Computed values

uncovered (0001) face of cobalt, surface Co atom (bonded to H and 9 Co, and to N of the adsorbate; 0.2 Å above the adsorbate-free surface's top heavy atom) beside the adsorbed product of the step NMe2* → MeN=CH2* + H* (earlier: NMe2 is adsorbed alone), areal coverage of 1.19 per square nanometer
functional: r²SCAN ΔSCF on r²SCAN+rVV10 geometries
remark: its lab check passed, but had no case like this; the product may have lower forms; about the mean of a spin-split line
core-level Co 2p3/2 binding-energy shift (relative to the substrate's own line): 0.02 eV
initial-state part of the Co 2p3/2 shift (relative to the substrate's own line): -0.10 eV
final-state (screening) part of the Co 2p3/2 shift (relative to the substrate's own line): 0.12 eV